- α-cristobalite SiO2(101) surface with 4.9 single silanol groups per nm², Te atom (in C3H9ClSbSiTe; bonded to Si and Sb) of the adsorbed product of the step O-SbCl2* + Te(SiMe3)2 → O-SbCl(Te(SiMe3))* + SiMe3Cl (earlier: SbCl3 binds at O-H and loses Cl as HCl), areal coverage of 0.61 per square nanometer: HSE06 ΔSCF on r2SCAN+rVV10 geometries (remark: its lab check passed, but had no case like this; its calibration, in a metal, may not carry over; the product may have lower forms; less sure, as electrons probably drifted into a level that the hole pulls down) Te 3d5/2 BE (vs. E_vac of the adsorbate-free surface, one-point calibration to experiment) 578.51 eV